Calculated properties

[r2SCAN] Ag3Sn2Ge3As6 (space group I-43m): shear modulus = 31 GPa, Young's modulus = 78 GPa
[r2SCAN+U] SnW2O8 (space group C2/c): shear modulus = 51 GPa, Young's modulus = 127 GPa
[r2SCAN] AlBe4Co (space group P-6m2): shear modulus = 155 GPa, Young's modulus = 347 GPa
[r2SCAN] CdNi4Dy (space group F-43m): shear modulus = 69 GPa, Young's modulus = 179 GPa
[PBEsol] FeB (space group Pnma): shear modulus = 145 GPa, Young's modulus = 377 GPa; vs measured: Young's modulus 343 GPa (298 K)
[r2SCAN+U] V2TiO7 (space group P1): shear modulus = 55 GPa, Young's modulus = 147 GPa
[r2SCAN+U] K2Cu3Se4O12 (space group P-1): shear modulus = 11 GPa, Young's modulus = 29 GPa
[r2SCAN+rVV10] In4Rh3Os (space group Im-3m): shear modulus = 86 GPa, Young's modulus = 224 GPa
[r2SCAN] MoO3 (space group R3): shear modulus = 23 GPa, Young's modulus = 56 GPa
[r2SCAN+rVV10] AgSi2P3 (space group Cc): shear modulus = 48 GPa, Young's modulus = 123 GPa
[r2SCAN+rVV10] Al4Sc2C3O3 (space group P-6m2): shear modulus = 128 GPa, Young's modulus = 314 GPa
[r2SCAN+rVV10] NbTaHg2H2S4 (space group P-6m2): shear modulus = 22 GPa, Young's modulus = 57 GPa
[r2SCAN] SnZn2SiN4 (space group Pmn21): shear modulus = 93 GPa, Young's modulus = 237 GPa
[r2SCAN] Nb3Ga11MgO24 (space group Cm): shear modulus = 76 GPa, Young's modulus = 198 GPa
[r2SCAN+rVV10] PdTe4 (space group Pmna): shear modulus = 11 GPa, Young's modulus = 31 GPa
[r2SCAN+rVV10] KTlIn2TeSe3 (space group P4/mbm): shear modulus = 16 GPa, Young's modulus = 40 GPa